Computed values

gaseous Cr(CO)5(SMe2)⁺, doublet, cation of: pentacarbonyl(dimethyl sulfide)chromium by ωB97X-D3(BJ) => widest C–Cr–S angle 180 deg